tetragonal TiPt2Al (No. 123), -3% biaxial strain in the (001) plane, other dimensions held; rev-vdW-DF2 (remark: without LO-TO splitting); maximum zone-center phonon frequency (no LO-TO splitting): 382 cm⁻¹
hexagonal Ta2VRu3 (No. 194); MACE-MPA-0 (machine-learned potential) (remark: without LO-TO splitting); maximum zone-center phonon frequency (no LO-TO splitting): 329 cm⁻¹